DFT results

MgPb₂SSe₂(100) surface in Imm2, orthorhombic, 8.1 Å film / vdW-DF3-opt2 / electron affinity 3.55 eV
Cu₂InAlTe₄ in I4̄2m, tetragonal / hybrid DFT (HSE06) / lattice constant a 6.141 Å / lattice constant c 12.32 Å / density 5.570 g/cm³ / mean distance to the nearest neighbour 2.634 Å / shortest distance between two atoms 2.603 Å
HfZrMoZn in P4mm / vdW-DF-cx / density of states within about 0.4 eV of the Fermi level 0.856 states/eV per atom
1T-zirconium(IV) telluride, Pd dopant on a Zr site, 1 in 9 / r2SCAN+rVV10 / density of states within about 0.4 eV of the Fermi level 0.314 states/eV per atom
FePt₃Ni₄(010) surface in Immm, orthorhombic, 3.7 Å film / PBEsol+DMFT / largest lasting moment of a d shell in the paramagnet 2.992 μB / largest instantaneous moment of a d shell 3.102 μB
Cs₃KAu₂P₂ in Pm, monoclinic, neutral interstitial Li atom, 32-atom cell / DFT (r2SCAN) / largest shift of a host atom 0.929 Å
CaAg₃Ga₃(010) surface in P2₁/m, monoclinic, 6.5 Å film / HSE12s / calculated band gap 0.00 eV
Sc₆SiSe₃S₂ in C2/m, monoclinic, In dopant on a Sc site (site 2 of 2), 1 in 18 / DFT (PBEsol) / substitution energy 3.53 eV
C3NH5Br in P-1, sheet, 1 layer / rVV10 / ionization energy 6.84 eV
Ni₃Sb₂As₂ in P2₁/c, monoclinic / BEEF-vdW (remark: doubtful: it includes the strain energy of another functional's geometry) / formation energy -0.16 eV per atom
InGa₃Al₂N₆ in C2, monoclinic / DFT (PBEsol) / lowest optical phonon at the zone centre (negative if imaginary) 144.3 cm⁻¹
YBiO₄ in C2/c, monoclinic / MACE-MPA-0+D3(BJ) (machine-learned potential) / shear modulus (Hill average) 54.40 GPa / Young's modulus (Hill average) 142.7 GPa / Poisson's ratio (Hill average) 0.312 / longitudinal speed of sound in a polycrystal 5.176 km/s / transverse speed of sound in a polycrystal 2.707 km/s / elastic Debye temperature 378.7 K
tungsten hemiboride in I4/mcm, tetragonal, Al dopant on a B site, 1 in 8 / r2SCAN+SOC / density of states within about 0.4 eV of the Fermi level 0.498 states/eV per atom
Ti₄InC₂P(112̄0) surface in P6̄m2, hexagonal, 7.8 Å film / DFT-LDA / work function 3.96 eV
zinc molybdenum oxide(001) surface in P2/c, monoclinic, 9.7 Å film / DFT (PBEsol) / surface energy 0.80 J/m²
Sr₂RhGa(112̄0) surface in R3m, rhombohedral, 8.6 Å film / DFT (r2SCAN) / work function 2.83 eV
BaFeCoP2 in I-4m2, neutral Fe-on-Co antisite, 25-atom cell / DFT-LDA / density of states within about 0.4 eV of the Fermi level 0.527 states/eV per atom
MgCu2Zn10 in P-1, Pt substituting for Cu (site 2 of 2), 1 in 4 / DFT (PBEsol) / density of states within about 0.4 eV of the Fermi level 0.274 states/eV per atom
RuCo₇Si₈ in R3, rhombohedral / DFT (r2SCAN) / lattice constant a 6.266 Å / lattice constant c 15.37 Å
3R-lithium titanium disulfide, neutral Li-on-Ti antisite, 52-atom cell / WC / density of states within about 0.4 eV of the Fermi level 0.454 states/eV per atom
Cd4Zn3S6Se in R3m, neutral S vacancy (site 5 of 6), 42-atom cell / hybrid DFT (HSE06) / mean outward shift of the defect site's first shell of neighbours -0.123 Å / largest shift of a host atom 0.662 Å
TaPd₅Zn₄(110) surface in P4/mmm, tetragonal, 4.0 Å film / hybrid DFT (HSE06) / density of states within about 0.2 eV of the Fermi level 0.426 states/eV per atom
Ru₂NiCu in P2/m, monoclinic, neutral Cu vacancy, 32-atom cell, from the pure elements / hybrid DFT (HSE06) (remark: doubtful: it includes the strain energy of another functional's geometry) / formation energy 1.65 eV
MgVGe(100) surface in P4/nmm, tetragonal, 3.8 Å film / DFT (PBEsol) / mean distance to the nearest neighbour 2.527 Å / distance between the film's outermost nuclei 1.968 Å / shortest distance between two atoms 2.412 Å